First-principles data

We ran r2SCAN+rVV10 on MoW3Te2Se6 (space group P3m1) and found that its single-crystal elastic constant C11 is 184 GPa, its single-crystal elastic constant C12 is 38.3 GPa, its single-crystal elastic constant C13 is 11.3 GPa, its single-crystal elastic constant C33 is 48.2 GPa, its single-crystal elastic constant C44 is 16.7 GPa and its single-crystal elastic constant C14 is 0.0 GPa.
When C24H40O2 (space group P-1) is calculated with r2SCAN+rVV10, the single-crystal elastic constant C45 is -0.1 GPa, the single-crystal elastic constant C46 is -1.8 GPa and the single-crystal elastic constant C56 is -1.0 GPa.
We ran r²SCAN on LaRuP (lanthanum ruthenium phosphide) (space group P213) (remark: elastically unstable) and found that its single-crystal elastic constant C11 is 98.5 GPa, its single-crystal elastic constant C12 is 137 GPa and its single-crystal elastic constant C44 is 30.6 GPa.
We ran r²SCAN on Ca2LaInO (calcium lanthanum indium oxide) (space group P4/mmm) and found that its single-crystal elastic constant C11 is 102 GPa, its single-crystal elastic constant C12 is 41.7 GPa, its single-crystal elastic constant C13 is 33.0 GPa, its single-crystal elastic constant C33 is 127 GPa, its single-crystal elastic constant C44 is 47.0 GPa and its single-crystal elastic constant C66 is 57.3 GPa.
We ran r²SCAN on V2Cr3Si3 (vanadium chromium silicide) (space group Ibam) and found that its single-crystal elastic constant C44 is 85.9 GPa, its single-crystal elastic constant C55 is 117 GPa and its single-crystal elastic constant C66 is 126 GPa.
We ran r²SCAN on MnRh3Zn4 intermetallic (space group P4/mmm) and found that its single-crystal elastic constant C11 is 206 GPa, its single-crystal elastic constant C12 is 139 GPa, its single-crystal elastic constant C13 is 129 GPa, its single-crystal elastic constant C33 is 220 GPa, its single-crystal elastic constant C44 is 99.1 GPa and its single-crystal elastic constant C66 is 120 GPa.
When Hg3Te2IBr (space group C2/m) is calculated with r2SCAN+rVV10, the single-crystal elastic constant C11 is 31.8 GPa, the single-crystal elastic constant C12 is 16.3 GPa, the single-crystal elastic constant C13 is 19.7 GPa, the single-crystal elastic constant C22 is 28.0 GPa, the single-crystal elastic constant C23 is 21.0 GPa and the single-crystal elastic constant C33 is 35.7 GPa.
When Yb3Pt2Ga9 intermetallic (space group Immm) is calculated with r²SCAN, the single-crystal elastic constant C44 is 69.9 GPa, the single-crystal elastic constant C55 is 65.3 GPa and the single-crystal elastic constant C66 is 55.0 GPa.
When Mg6Sn5Bi (space group Immm) is calculated with r²SCAN, the single-crystal elastic constant C11 is 58.8 GPa, the single-crystal elastic constant C12 is 37.1 GPa, the single-crystal elastic constant C13 is 54.9 GPa, the single-crystal elastic constant C22 is 82.5 GPa, the single-crystal elastic constant C23 is 31.7 GPa and the single-crystal elastic constant C33 is 59.4 GPa.
We ran r²SCAN on Sr2Pd2Pt intermetallic (space group Immm) and found that its single-crystal elastic constant C44 is 20.6 GPa, its single-crystal elastic constant C55 is 13.2 GPa and its single-crystal elastic constant C66 is 46.0 GPa.
When gamagarite (Ba2FeV2O9H) is calculated with r2SCAN+U, the single-crystal elastic constant C46 is 1.8 GPa.
We ran r²SCAN on Zn2TeO3F2 (space group Pnma) and found that its single-crystal elastic constant C44 is 39.7 GPa, its single-crystal elastic constant C55 is 39.8 GPa and its single-crystal elastic constant C66 is 50.0 GPa.
We ran r2SCAN+U on NiVO4 (nickel vanadium oxide) (space group Imma) and found that its single-crystal elastic constant C44 is 36.7 GPa, its single-crystal elastic constant C55 is 70.5 GPa and its single-crystal elastic constant C66 is 125 GPa.
We ran r2SCAN+rVV10 on Na2IrO6H6 (space group P-1) and found that its single-crystal elastic constant C24 is -8.6 GPa, its single-crystal elastic constant C25 is -1.2 GPa, its single-crystal elastic constant C26 is -7.6 GPa, its single-crystal elastic constant C34 is 0.1 GPa, its single-crystal elastic constant C35 is -9.5 GPa and its single-crystal elastic constant C36 is -3.1 GPa.
When LaCoZnGa2 (space group P4/mmm) is calculated with r²SCAN, the single-crystal elastic constant C11 is 218 GPa, the single-crystal elastic constant C12 is 23.7 GPa, the single-crystal elastic constant C13 is 22.0 GPa, the single-crystal elastic constant C33 is 218 GPa, the single-crystal elastic constant C44 is 31.8 GPa and the single-crystal elastic constant C66 is 27.1 GPa.
We ran r²SCAN on Zr3Mn8In intermetallic (space group P3m1) and found that its single-crystal elastic constant C11 is 170 GPa, its single-crystal elastic constant C12 is 30.3 GPa, its single-crystal elastic constant C13 is 27.4 GPa, its single-crystal elastic constant C33 is 184 GPa, its single-crystal elastic constant C44 is 58.1 GPa and its single-crystal elastic constant C14 is 3.6 GPa.
We ran r2SCAN+rVV10 on La6As5 (lanthanum arsenide) (space group C2/m) and found that its single-crystal elastic constant C11 is 101 GPa, its single-crystal elastic constant C12 is 29.3 GPa, its single-crystal elastic constant C13 is 41.7 GPa, its single-crystal elastic constant C22 is 102 GPa, its single-crystal elastic constant C23 is 41.5 GPa and its single-crystal elastic constant C33 is 91.8 GPa.
When CrSnF4 (space group C2/c) is calculated with r2SCAN+U, the single-crystal elastic constant C11 is 55.0 GPa, the single-crystal elastic constant C12 is 22.3 GPa, the single-crystal elastic constant C13 is 23.7 GPa, the single-crystal elastic constant C22 is 61.1 GPa, the single-crystal elastic constant C23 is 19.9 GPa and the single-crystal elastic constant C33 is 63.9 GPa.
When SnLa12Ge4S28 (space group P1) is calculated with r²SCAN, the single-crystal elastic constant C24 is -0.5 GPa, the single-crystal elastic constant C25 is 0.1 GPa, the single-crystal elastic constant C26 is 0.1 GPa, the single-crystal elastic constant C34 is -2.0 GPa, the single-crystal elastic constant C35 is 0.0 GPa and the single-crystal elastic constant C36 is 1.5 GPa.
We ran r²SCAN on CaBi2RhO6 (calcium bismuth rhodium oxide) (space group P21/c) and found that its single-crystal elastic constant C11 is 166 GPa, its single-crystal elastic constant C12 is 46.6 GPa, its single-crystal elastic constant C13 is 40.2 GPa, its single-crystal elastic constant C22 is 151 GPa, its single-crystal elastic constant C23 is 36.6 GPa and its single-crystal elastic constant C33 is 144 GPa.
We ran r²SCAN on SnZrSi2O7 (space group C2) and found that its single-crystal elastic constant C11 is 280 GPa, its single-crystal elastic constant C12 is 63.6 GPa, its single-crystal elastic constant C13 is 95.8 GPa, its single-crystal elastic constant C22 is 149 GPa, its single-crystal elastic constant C23 is 101 GPa and its single-crystal elastic constant C33 is 197 GPa.
When Cr4Fe intermetallic (space group C2/m) is calculated with r²SCAN, the single-crystal elastic constant C11 is 286 GPa, the single-crystal elastic constant C12 is 53.9 GPa, the single-crystal elastic constant C13 is 53.5 GPa, the single-crystal elastic constant C22 is 292 GPa, the single-crystal elastic constant C23 is 51.8 GPa and the single-crystal elastic constant C33 is 269 GPa.
When Sr2LaMn3O9 (strontium lanthanum manganese oxide) (space group C2/c) is calculated with r2SCAN+U, the single-crystal elastic constant C46 is -30.5 GPa.
We ran r²SCAN on BaZnCO3F2 (space group P63/m) and found that its single-crystal elastic constant C11 is 143 GPa, its single-crystal elastic constant C12 is 69.8 GPa, its single-crystal elastic constant C13 is 39.8 GPa, its single-crystal elastic constant C33 is 83.1 GPa and its single-crystal elastic constant C44 is 34.0 GPa.
We ran r²SCAN on LaPt2Ge2 (lanthanum platinum germanide) (space group P21/c) and found that its single-crystal elastic constant C44 is 37.4 GPa, its single-crystal elastic constant C55 is 56.7 GPa, its single-crystal elastic constant C66 is 57.6 GPa, its single-crystal elastic constant C15 is 1.8 GPa, its single-crystal elastic constant C25 is 0.4 GPa and its single-crystal elastic constant C35 is 0.1 GPa.
We ran r2SCAN+rVV10 on C7H3Cl2N (space group C2/m) and found that its single-crystal elastic constant C44 is 2.2 GPa, its single-crystal elastic constant C55 is 5.6 GPa, its single-crystal elastic constant C66 is 12.6 GPa, its single-crystal elastic constant C15 is -4.0 GPa, its single-crystal elastic constant C25 is -2.1 GPa and its single-crystal elastic constant C35 is 1.3 GPa.
We ran r²SCAN on Tl2Cd2TeO6 (space group C2/m) and found that its single-crystal elastic constant C46 is -1.3 GPa.
We ran r2SCAN+U on CaLaBiFeO6 (space group Pc) and found that its single-crystal elastic constant C44 is 71.9 GPa, its single-crystal elastic constant C55 is 55.4 GPa, its single-crystal elastic constant C66 is 60.7 GPa, its single-crystal elastic constant C15 is 1.3 GPa, its single-crystal elastic constant C25 is 13.5 GPa and its single-crystal elastic constant C35 is -12.7 GPa.
We ran r²SCAN on AgScSnS4 (space group Imma) and found that its single-crystal elastic constant C44 is 37.1 GPa, its single-crystal elastic constant C55 is 30.2 GPa and its single-crystal elastic constant C66 is 14.7 GPa.
We ran r2SCAN+rVV10 on C9H15NO2 (space group P1) and found that its single-crystal elastic constant C11 is 19.8 GPa, its single-crystal elastic constant C12 is 3.5 GPa, its single-crystal elastic constant C13 is 13.3 GPa, its single-crystal elastic constant C22 is 27.5 GPa, its single-crystal elastic constant C23 is 4.1 GPa and its single-crystal elastic constant C33 is 22.2 GPa.
We ran r²SCAN on Tm2MoO6 (space group C2/c) and found that its single-crystal elastic constant C44 is 55.1 GPa, its single-crystal elastic constant C55 is 72.7 GPa, its single-crystal elastic constant C66 is 38.8 GPa, its single-crystal elastic constant C15 is 26.9 GPa, its single-crystal elastic constant C25 is 2.7 GPa and its single-crystal elastic constant C35 is 3.8 GPa.
We ran r2SCAN+rVV10 on GeO2N (space group P2/m) and found that its single-crystal elastic constant C11 is 178 GPa, its single-crystal elastic constant C12 is 20.8 GPa, its single-crystal elastic constant C13 is 11.5 GPa, its single-crystal elastic constant C22 is 241 GPa, its single-crystal elastic constant C23 is 11.2 GPa and its single-crystal elastic constant C33 is 24.8 GPa.